Calculated properties

Calculations on niobium diphosphide (space group C2/m) ((001) in-plane biaxial strain of +1%, no out-of-plane cell relaxation) with DFT-PBEsol yield a strain energy Es of 3.796 meV/atom and a mean in-plane stress σ∥ (positive = tensile) of 3.817 GPa.